Calculated properties

Task: estimate the r2SCAN result for an O atom (bonded to 3 In; 3.93 Å from the defect) at an O vacancy holding one H (charge +1; as H on metal; the missing O was bonded to 1 In, 1 Ga and 2 Zn; nearest metals Zn at 1.9 Å, Zn at 2.0 Å, Ga at 2.9 Å, Ga at 3.0 Å and In at 3.7 Å) in amorphous 4:2:3 indium-gallium-zinc oxide (remark: such values missed their lab check; a learned potential made the glass; includes a lasting rearrangement of the glass).
Answer: ¹⁷O quadrupole coupling C_Q (eQV_zz/h) 6.10 MHz and asymmetry parameter of the nuclear quadrupole interaction 0.15

Q: What does B3LYP-D4/C-PCM give for the first intermediate in the aqueous cleavage of the Si-O bond of Si(OSiH3)F2-OSiH3 (a cluster model of SiO2) by water (helped by F⁻) (3 further explicit waters, etchant at 1 mol/L, associative path; at this point: adduct)?
A: The distance between the central Si and the leaving O is 1.661 angstrom.